DFT results

r2SCAN gives ordered CuHg2AlTe1.5Se2.5 [Pm] (remark: doubtful: the gap is so narrow that the bands may be inverted) a me* of 0.05 m_e.

r2SCAN predicts that platinum substituting for boron (Pt_B) in zincblende BP [F-43m] (substituted fraction x = 1/27) (remark: doubtful) has a ΔE_sub of 3.15 eV.